Simulation summary

Compound  Case  Method  Remark  Result
CH4* on Mo(111)  -  rev-vdW-DF2  -  adsorption-induced change in zero-point energy 0.02 eV; adsorbate net charge from Bader charge analysis -0.03 e; work function shift on adsorption at 1 adsorbate per 1.2 nm² -0.29 eV; highest unscaled harmonic adsorbate frequency ω_max 3068 cm-1
MoBr4(ads) on the mixed Mo–Si termination of tetragonal MoSi2(110)  -  rev-vdW-DF2  -  adsorption-induced change in zero-point energy 0.02 eV; adsorbate net charge from Bader charge analysis -1.07 e; work function shift on adsorption at 1 adsorbate per 1.25 nm² 0.35 eV; highest unscaled harmonic adsorbate frequency ω_max 248 cm-1
CO2 adsorbed on Al-terminated Al3Ta(110)  -  rev-vdW-DF2  -  adsorption-induced change in zero-point energy 0 eV; adsorbate net charge from Bader charge analysis -1.72 e; work function shift on adsorption at 1 adsorbate per 1.4 nm² 0.38 eV; highest unscaled harmonic adsorbate frequency ω_max 1231 cm-1
AlH2(dmap) adsorbed on Al/Ni-terminated NiAl(110)  dmap: 1-dimethylamino-2-propoxide  rev-vdW-DF2  -  adsorption-induced change in zero-point energy 0.02 eV; adsorbate net charge from Bader charge analysis -0.01 e; work function shift on adsorption at 1 adsorbate per 0.94 nm² -1.82 eV; highest unscaled harmonic adsorbate frequency ω_max 3044 cm-1
CH2NH(ads) on CoAl(110) with Al/Co termination  -  rev-vdW-DF2  -  adsorption-induced change in zero-point energy 0.03 eV; adsorbate net charge from Bader charge analysis -0.92 e; work function shift on adsorption at 1 adsorbate per 0.91 nm² -0.68 eV; highest unscaled harmonic adsorbate frequency ω_max 3360 cm-1
Al(EtCp)Cl2 adsorbed on Al-terminated RuAl(100)  -  rev-vdW-DF2  -  adsorption-induced change in zero-point energy -0.09 eV; adsorbate net charge from Bader charge analysis -1.75 e; work function shift on adsorption at 1 adsorbate per 1.61 nm² 0.38 eV; highest unscaled harmonic adsorbate frequency ω_max 3039 cm-1
AlH(CH3)2 on the Al-terminated (001) surface of θ-phase CuAl2  -  rev-vdW-DF2  -  adsorption-induced change in zero-point energy 0.05 eV; adsorbate net charge from Bader charge analysis -0.36 e; work function shift on adsorption at 1 adsorbate per 1.46 nm² 0.03 eV; highest unscaled harmonic adsorbate frequency ω_max 3006 cm-1
Ru(Me-amd)2(CO)2 adsorbed on Ru(10-11)  Me-amd: N,N'-dimethylacetamidinate  rev-vdW-DF2  some starts fell apart, so it may be short-lived  adsorption-induced change in zero-point energy -0.02 eV; adsorbate net charge from Bader charge analysis -1.13 e; work function shift on adsorption at 1 adsorbate per 1.59 nm² -1.05 eV; highest unscaled harmonic adsorbate frequency ω_max 3090 cm-1